In experiments on BiFeO3 (perovskite), the saturation moment per atom is 0.01 μB (in a saturating field, 5 K, weak ferromagnetism of canted antiferromagnet, epitaxial film, SQUID magnetometry).
Task: estimate the MN15-L result for BiFeO3 in P4mm, No. 99 (+2.4% uniaxial strain parallel to [110]).
Answer: total magnetic moment per atom 0.00 μB per atom